Simulation summary

| crystal | symmetry | theory | result | measured |
|---|---|---|---|---|
| CdS | P63mc | GGA-PBE | calculated E_g (direct) 1.154 eV | CdS (sphalerite, F-43m): band gap 2.42 eV (298 K) |
| MoNi | R-3m | DFT-LDA | average volume per atom 12.7 Å^3/atom | - |